Calculated properties

Na$_{3}$AgO in No. 221 was studied in GGA-PBEsol (remark: doubtful), where its average high-frequency dielectric constant equals 8.307 and its long-wavelength index of refraction (isotropic average) equals 2.882.